Computed values

| Compound | System | Functional | H–C distance (bond formed in the reaction) [Å] | Mayer bond order of the H–C bond formed in the reaction |
|---|---|---|---|---|
| product complex of the gas-phase protolysis InCp + HCOOH → In(HCOO) + CpH | S = 0 | ωB97X-D3(BJ) | 1.11 | 0.92 |
| transition state of the gas-phase protolysis Ru(C2H5)Cp(CO)2 + HCl → RuCpCl(CO)2 + C2H6 | singlet pathway, elementary step 1 of 2 | ωB97X-D3(BJ) | 1.36 | 0.36 |